{"compound": "Am3AlCoS7", "space_group": "P6_3", "method": "r²SCAN", "site-resolved magnetic moment (Co) [Bohr magnetons]": 0.49, "site-resolved magnetic moment (Am) [Bohr magnetons]": 6.00}
{"compound": "PuNp3Na3S8", "space_group": "R-3m", "method": "r²SCAN", "site-resolved magnetic moment (Np) [Bohr magnetons]": 3.51, "site-resolved magnetic moment (Pu) [Bohr magnetons]": 4.55}
{"compound": "Sn2NpF8", "space_group": "C2/m", "method": "r2SCAN+rVV10", "site-resolved magnetic moment (Np) [Bohr magnetons]": 2.57}
{"compound": "Y4La2Ge3O2", "space_group": "I4/mmm", "method": "r²SCAN", "site-resolved magnetic moment (La) [Bohr magnetons]": 0.11}
{"compound": "CuBa4Sb3O12", "space_group": "Im-3m", "method": "r²SCAN", "site-resolved magnetic moment (Cu) [Bohr magnetons]": 0.10}
{"compound": "In2Sr6O", "space_group": "Fm-3m", "method": "r²SCAN", "site-resolved magnetic moment (In) [Bohr magnetons]": 0.09}
{"compound": "PuNiF6", "space_group": "R-3", "method": "r2SCAN+U", "site-resolved magnetic moment (Ni) [Bohr magnetons]": -1.76, "site-resolved magnetic moment (Pu) [Bohr magnetons]": 3.50}
{"compound": "Bi2CrZr3Hf3", "space_group": "P-62m", "method": "r²SCAN", "site-resolved magnetic moment (Cr) [Bohr magnetons]": 2.56}
{"compound": "CsRb(O2)Cl", "space_group": "Cm", "method": "r2SCAN+rVV10", "site-resolved magnetic moment (O) [Bohr magnetons]": 0.32}
{"compound": "Al2AgSe4", "space_group": "I-4", "method": "r2SCAN+rVV10", "site-resolved magnetic moment (Ag) [Bohr magnetons]": 0.14, "site-resolved magnetic moment (Se) [Bohr magnetons]": 0.10}
{"compound": "V4MnK2O12", "space_group": "P2_1/c", "method": "r2SCAN+U", "site-resolved magnetic moment (Mn) [Bohr magnetons]": 4.12}
{"compound": "WTa14Ti", "space_group": "Cmmm", "method": "r²SCAN", "site-resolved magnetic moment (Ti) [Bohr magnetons]": 0.20}